Simulation summary

Within r2SCAN, stannite Cu2ZnSiTe4 in I-42m (temperature: 300) is found to have a r2SCAN Boltzmann-transport lattice thermal conductivity κl along the best-conducting direction at room temperature of 9.01 W/(m K), an isotope-pure κph at room temperature, averaged over directions (BTE, r2SCAN) of 8.63 W/(m K), a fractional four-phonon contribution to the inverse lifetime of heat-carrying phonons at room temperature from Boltzmann transport theory at the r2SCAN level of 15.4 %, a κ-weighted median phonon MFP (r2SCAN, BTE, 300 K) of 139.3 nm, a lattice thermal conductivity κa at room temperature from r2SCAN BTE calculations of 9.01 W/(m K) and a b-axis lattice thermal conductivity at room temperature from the Boltzmann transport equation with r2SCAN of 9.01 W/(m K). Within r2SCAN, LuOF in F-43m (temperature: 300, grain: 20) is found to have a r2SCAN Boltzmann-transport lattice thermal conductivity κl along the best-conducting direction at room temperature of 11.54 W/(m K), an isotope-pure κph at room temperature, averaged over directions (BTE, r2SCAN) of 11.54 W/(m K), a fractional four-phonon contribution to the inverse lifetime of heat-carrying phonons at room temperature from Boltzmann transport theory at the r2SCAN level of 5.0 %, a κ-weighted median phonon MFP (r2SCAN, BTE, 300 K) of 18.5 nm, a lattice thermal conductivity κa at room temperature from r2SCAN BTE calculations of 11.54 W/(m K) and a b-axis lattice thermal conductivity at room temperature from the Boltzmann transport equation with r2SCAN of 11.54 W/(m K). Within r²SCAN+rVV10, AlSi8As in Pmn21 is found to have a r2SCAN Boltzmann-transport lattice thermal conductivity κl along the best-conducting direction at room temperature of 66.90 W/(m K). Ag1 Li1 Te3 V2 in No. 186 (temperature: 300) was studied in r2SCAN (remark: without scattering by spins), where its r2SCAN Boltzmann-transport lattice thermal conductivity κl along the best-conducting direction at room temperature equals 1.40 W/(m K), its isotope-pure κph at room temperature, averaged over directions (BTE, r2SCAN) equals 1.40 W/(m K), its lattice thermal conductivity κa at room temperature from r2SCAN BTE calculations equals 1.40 W/(m K), its b-axis lattice thermal conductivity at room temperature from the Boltzmann transport equation with r2SCAN equals 1.40 W/(m K) and its κL along c at room temperature (r2SCAN-BTE) equals 1.37 W/(m K). In experiments on SiC (F-43m), the thermal conductivity is 5 W/(cm K) (β (cubic, 3C)). 3C-SiC (temperature: 300, grain: 20) was studied in r2SCAN, where its r2SCAN Boltzmann-transport lattice thermal conductivity κl along the best-conducting direction at room temperature equals 491.78 W/(m K), its isotope-pure κph at room temperature, averaged over directions (BTE, r2SCAN) equals 572.03 W/(m K), its fractional four-phonon contribution to the inverse lifetime of heat-carrying phonons at room temperature from Boltzmann transport theory at the r2SCAN level equals 1.3 %, its κ-weighted median phonon MFP (r2SCAN, BTE, 300 K) equals 516.1 nm, its lattice thermal conductivity κa at room temperature from r2SCAN BTE calculations equals 491.78 W/(m K) and its b-axis lattice thermal conductivity at room temperature from the Boltzmann transport equation with r2SCAN equals 491.78 W/(m K). SnGeO4 in Cmmm (temperature: 300, grain: 20) was studied in r2SCAN, where its r2SCAN Boltzmann-transport lattice thermal conductivity κl along the best-conducting direction at room temperature equals 38.97 W/(m K), its isotope-pure κph at room temperature, averaged over directions (BTE, r2SCAN) equals 34.72 W/(m K), its fractional four-phonon contribution to the inverse lifetime of heat-carrying phonons at room temperature from Boltzmann transport theory at the r2SCAN level equals 3.5 %, its κ-weighted median phonon MFP (r2SCAN, BTE, 300 K) equals 68.1 nm, its lattice thermal conductivity κa at room temperature from r2SCAN BTE calculations equals 34.66 W/(m K) and its b-axis lattice thermal conductivity at room temperature from the Boltzmann transport equation with r2SCAN equals 26.58 W/(m K). Within r2SCAN, TaBO4 in I41/amd (temperature: 300) is found to have a r2SCAN Boltzmann-transport lattice thermal conductivity κl along the best-conducting direction at room temperature of 52.17 W/(m K), an isotope-pure κph at room temperature, averaged over directions (BTE, r2SCAN) of 46.31 W/(m K), a fractional four-phonon contribution to the inverse lifetime of heat-carrying phonons at room temperature from Boltzmann transport theory at the r2SCAN level of 2.2 %, a κ-weighted median phonon MFP (r2SCAN, BTE, 300 K) of 191.0 nm, a lattice thermal conductivity κa at room temperature from r2SCAN BTE calculations of 43.13 W/(m K) and a b-axis lattice thermal conductivity at room temperature from the Boltzmann transport equation with r2SCAN of 43.13 W/(m K). YTiSbO6 in Pna21 (temperature: 300) was studied in r2SCAN, where its r2SCAN Boltzmann-transport lattice thermal conductivity κl along the best-conducting direction at room temperature equals 9.78 W/(m K), its isotope-pure κph at room temperature, averaged over directions (BTE, r2SCAN) equals 8.42 W/(m K), its fractional four-phonon contribution to the inverse lifetime of heat-carrying phonons at room temperature from Boltzmann transport theory at the r2SCAN level equals 2.1 %, its κ-weighted median phonon MFP (r2SCAN, BTE, 300 K) equals 53.4 nm, its lattice thermal conductivity κa at room temperature from r2SCAN BTE calculations equals 6.76 W/(m K) and its b-axis lattice thermal conductivity at room temperature from the Boltzmann transport equation with r2SCAN equals 8.53 W/(m K). Within r2SCAN, gamma-MgH2 in Pbcn is found to have a r2SCAN Boltzmann-transport lattice thermal conductivity κl along the best-conducting direction at room temperature of 23.32 W/(m K) and an increase in κL from natural abundance to isotopically pure at room temperature in r2SCAN of 11.8 %. Within r2SCAN, As1 In1 O6 Si1 in No. 149 (temperature: 300) is found to have a r2SCAN Boltzmann-transport lattice thermal conductivity κl along the best-conducting direction at room temperature of 22.84 W/(m K), an isotope-pure κph at room temperature, averaged over directions (BTE, r2SCAN) of 21.19 W/(m K), a fractional four-phonon contribution to the inverse lifetime of heat-carrying phonons at room temperature from Boltzmann transport theory at the r2SCAN level of 2.9 %, a κ-weighted median phonon MFP (r2SCAN, BTE, 300 K) of 72.1 nm, a lattice thermal conductivity κa at room temperature from r2SCAN BTE calculations of 22.84 W/(m K) and a b-axis lattice thermal conductivity at room temperature from the Boltzmann transport equation with r2SCAN of 22.84 W/(m K). As4 O9 Pb3 in No. 160 (temperature: 300) was studied in r2SCAN, where its r2SCAN Boltzmann-transport lattice thermal conductivity κl along the best-conducting direction at room temperature equals 1.32 W/(m K), its isotope-pure κph at room temperature, averaged over directions (BTE, r2SCAN) equals 1.25 W/(m K), its fractional four-phonon contribution to the inverse lifetime of heat-carrying phonons at room temperature from Boltzmann transport theory at the r2SCAN level equals 13.0 %, its κ-weighted median phonon MFP (r2SCAN, BTE, 300 K) equals 23.5 nm, its lattice thermal conductivity κa at room temperature from r2SCAN BTE calculations equals 1.32 W/(m K) and its b-axis lattice thermal conductivity at room temperature from the Boltzmann transport equation with r2SCAN equals 1.32 W/(m K). As2 Be1 Si1 in No. 26 (temperature: 300) was studied in r2SCAN, where its r2SCAN Boltzmann-transport lattice thermal conductivity κl along the best-conducting direction at room temperature equals 137.28 W/(m K), its isotope-pure κph at room temperature, averaged over directions (BTE, r2SCAN) equals 111.75 W/(m K), its fractional four-phonon contribution to the inverse lifetime of heat-carrying phonons at room temperature from Boltzmann transport theory at the r2SCAN level equals 14.1 %, its κ-weighted median phonon MFP (r2SCAN, BTE, 300 K) equals 277.3 nm, its lattice thermal conductivity κa at room temperature from r2SCAN BTE calculations equals 137.28 W/(m K) and its b-axis lattice thermal conductivity at room temperature from the Boltzmann transport equation with r2SCAN equals 94.96 W/(m K). In experiments on Cd1 Te1 (F-43m), the thermal conductivity is 5.85 W/(m K) (sphalerite, 300 K). Within r²SCAN+rVV10, Cd1 Te1 (temperature: 300) is found to have a r2SCAN Boltzmann-transport lattice thermal conductivity κl along the best-conducting direction at room temperature of 5.60 W/(m K), an isotope-pure κph at room temperature, averaged over directions (BTE, r2SCAN) of 5.74 W/(m K), a fractional four-phonon contribution to the inverse lifetime of heat-carrying phonons at room temperature from Boltzmann transport theory at the r2SCAN level of 35.0 %, a κ-weighted median phonon MFP (r2SCAN, BTE, 300 K) of 165.0 nm, a lattice thermal conductivity κa at room temperature from r2SCAN BTE calculations of 5.60 W/(m K) and a b-axis lattice thermal conductivity at room temperature from the Boltzmann transport equation with r2SCAN of 5.60 W/(m K). When MgSiN2 (Pna21) is measured, the thermal conductivity is 23 W/(m K) (ceramic, 300 K). Within r²SCAN+rVV10, chalcopyrite MgSiN2 (temperature: 300) is found to have a r2SCAN Boltzmann-transport lattice thermal conductivity κl along the best-conducting direction at room temperature of 67.06 W/(m K), an isotope-pure κph at room temperature, averaged over directions (BTE, r2SCAN) of 68.96 W/(m K), a fractional four-phonon contribution to the inverse lifetime of heat-carrying phonons at room temperature from Boltzmann transport theory at the r2SCAN level of 2.0 %, a κ-weighted median phonon MFP (r2SCAN, BTE, 300 K) of 125.4 nm, a lattice thermal conductivity κa at room temperature from r2SCAN BTE calculations of 67.06 W/(m K) and a b-axis lattice thermal conductivity at room temperature from the Boltzmann transport equation with r2SCAN of 67.06 W/(m K). Within r2SCAN, F4 Lu1 Na1 in No. 143 (temperature: 300) is found to have a r2SCAN Boltzmann-transport lattice thermal conductivity κl along the best-conducting direction at room temperature of 2.62 W/(m K), an isotope-pure κph at room temperature, averaged over directions (BTE, r2SCAN) of 2.34 W/(m K), a fractional four-phonon contribution to the inverse lifetime of heat-carrying phonons at room temperature from Boltzmann transport theory at the r2SCAN level of 6.0 %, a κ-weighted median phonon MFP (r2SCAN, BTE, 300 K) of 17.8 nm, a lattice thermal conductivity κa at room temperature from r2SCAN BTE calculations of 2.20 W/(m K) and a b-axis lattice thermal conductivity at room temperature from the Boltzmann transport equation with r2SCAN of 2.20 W/(m K). Within r2SCAN, Be2SiO4 in R-3 (temperature: 300) is found to have a r2SCAN Boltzmann-transport lattice thermal conductivity κl along the best-conducting direction at room temperature of 80.79 W/(m K), an isotope-pure κph at room temperature, averaged over directions (BTE, r2SCAN) of 61.31 W/(m K), a fractional four-phonon contribution to the inverse lifetime of heat-carrying phonons at room temperature from Boltzmann transport theory at the r2SCAN level of 2.9 %, a κ-weighted median phonon MFP (r2SCAN, BTE, 300 K) of 168.2 nm, a lattice thermal conductivity κa at room temperature from r2SCAN BTE calculations of 50.81 W/(m K) and a b-axis lattice thermal conductivity at room temperature from the Boltzmann transport equation with r2SCAN of 50.81 W/(m K). Na2ZnPbSn4 in Cc was studied in r2SCAN, where its r2SCAN Boltzmann-transport lattice thermal conductivity κl along the best-conducting direction at room temperature equals 0.81 W/(m K). sinoite (Si2ON2) (temperature: 300, grain: 20) was studied in r2SCAN, where its r2SCAN Boltzmann-transport lattice thermal conductivity κl along the best-conducting direction at room temperature equals 98.87 W/(m K), its isotope-pure κph at room temperature, averaged over directions (BTE, r2SCAN) equals 90.23 W/(m K), its fractional four-phonon contribution to the inverse lifetime of heat-carrying phonons at room temperature from Boltzmann transport theory at the r2SCAN level equals 5.8 %, its κ-weighted median phonon MFP (r2SCAN, BTE, 300 K) equals 218.6 nm, its lattice thermal conductivity κa at room temperature from r2SCAN BTE calculations equals 73.01 W/(m K) and its b-axis lattice thermal conductivity at room temperature from the Boltzmann transport equation with r2SCAN equals 94.56 W/(m K). Within r2SCAN, O6 Rh3 Sc1 in No. 146 (temperature: 300, grain: 20) is found to have a r2SCAN Boltzmann-transport lattice thermal conductivity κl along the best-conducting direction at room temperature of 30.01 W/(m K), an isotope-pure κph at room temperature, averaged over directions (BTE, r2SCAN) of 28.59 W/(m K), a fractional four-phonon contribution to the inverse lifetime of heat-carrying phonons at room temperature from Boltzmann transport theory at the r2SCAN level of 2.4 %, a κ-weighted median phonon MFP (r2SCAN, BTE, 300 K) of 133.9 nm, a lattice thermal conductivity κa at room temperature from r2SCAN BTE calculations of 27.87 W/(m K) and a b-axis lattice thermal conductivity at room temperature from the Boltzmann transport equation with r2SCAN of 27.87 W/(m K). Ce1 Hf1 O6 Sb1 in No. 149 (temperature: 300) was studied in r2SCAN (remark: without scattering by spins), where its r2SCAN Boltzmann-transport lattice thermal conductivity κl along the best-conducting direction at room temperature equals 8.04 W/(m K), its isotope-pure κph at room temperature, averaged over directions (BTE, r2SCAN) equals 7.28 W/(m K), its lattice thermal conductivity κa at room temperature from r2SCAN BTE calculations equals 8.04 W/(m K), its b-axis lattice thermal conductivity at room temperature from the Boltzmann transport equation with r2SCAN equals 8.04 W/(m K) and its κL along c at room temperature (r2SCAN-BTE) equals 5.69 W/(m K). Within r²SCAN+rVV10, Bi1 Cs2 Sb1 in No. 14 (temperature: 300) is found to have a r2SCAN Boltzmann-transport lattice thermal conductivity κl along the best-conducting direction at room temperature of 0.50 W/(m K), an isotope-pure κph at room temperature, averaged over directions (BTE, r2SCAN) of 0.39 W/(m K), a fractional four-phonon contribution to the inverse lifetime of heat-carrying phonons at room temperature from Boltzmann transport theory at the r2SCAN level of 10.0 %, a κ-weighted median phonon MFP (r2SCAN, BTE, 300 K) of 11.9 nm, a lattice thermal conductivity κa at room temperature from r2SCAN BTE calculations of 0.34 W/(m K) and a b-axis lattice thermal conductivity at room temperature from the Boltzmann transport equation with r2SCAN of 0.50 W/(m K). MgAl2GeN4 in I-42m was studied in r2SCAN, where its r2SCAN Boltzmann-transport lattice thermal conductivity κl along the best-conducting direction at room temperature equals 93.58 W/(m K). Within r²SCAN+rVV10, As4 Br1 Ca2 Pr3 in No. 166 (temperature: 300) (remark: without scattering by electrons) is found to have a r2SCAN Boltzmann-transport lattice thermal conductivity κl along the best-conducting direction at room temperature of 3.87 W/(m K), an isotope-pure κph at room temperature, averaged over directions (BTE, r2SCAN) of 3.00 W/(m K), a lattice thermal conductivity κa at room temperature from r2SCAN BTE calculations of 3.87 W/(m K), a b-axis lattice thermal conductivity at room temperature from the Boltzmann transport equation with r2SCAN of 3.87 W/(m K) and a κL along c at room temperature (r2SCAN-BTE) of 1.20 W/(m K). Ge1 Pt1 S1 in No. 29 (temperature: 300) was studied in r²SCAN+rVV10, where its r2SCAN Boltzmann-transport lattice thermal conductivity κl along the best-conducting direction at room temperature equals 29.08 W/(m K), its isotope-pure κph at room temperature, averaged over directions (BTE, r2SCAN) equals 26.79 W/(m K), its fractional four-phonon contribution to the inverse lifetime of heat-carrying phonons at room temperature from Boltzmann transport theory at the r2SCAN level equals 3.1 %, its κ-weighted median phonon MFP (r2SCAN, BTE, 300 K) equals 154.3 nm, its lattice thermal conductivity κa at room temperature from r2SCAN BTE calculations equals 26.08 W/(m K) and its b-axis lattice thermal conductivity at room temperature from the Boltzmann transport equation with r2SCAN equals 21.96 W/(m K).